[PBEsol] Ca2AlGaTa2O10 (space group C2) (remark: doubtful: the cell and its end members may not have kept one structure): mixing enthalpy with respect to C2/c CaAlTaO5 and C2/c CaGaTaO5 = 0.438 meV per atom